{"compound": "MoO(OH)Br₂(ads) → MoOBr₂(ads) + OH(ads) on Mo(111)", "method": "RPBE//rev-vdW-DF2", "forward activation barrier from the adsorbed reactant [eV]": 0.20}